{"compound": "XeBr2", "space_group": "I4/mmm", "method": "HSE06+D3", "volume [Å³ per atom]": 54}